First-principles data

1. Ir16NiPt (space group C2/m): r2SCAN volume 14.1 Å³/atom
2. BaPb3 (space group R-3m): r2SCAN volume 34.2 Å³/atom
3. TiNb2Mo5 (space group I4/mmm): MACE-MPA-0 (machine-learned potential) volume 16.4 Å³/atom
4. CsRu2P2 (space group I4/mmm): HSE06 volume 22.8 Å³/atom
5. Y2HfGa2 (space group P4/mbm): PET-OMAD-S (machine-learned potential) volume 22.6 Å³/atom
6. HfTi2Te6 (space group P-31c): r²SCAN+D3(BJ) volume 28.2 Å³/atom
7. VWAl (space group P3m1): MACE-MPA-0 (machine-learned potential) volume 14.7 Å³/atom
8. HfZrSi2O8 (space group I-4m2): r2SCAN volume 10.8 Å³/atom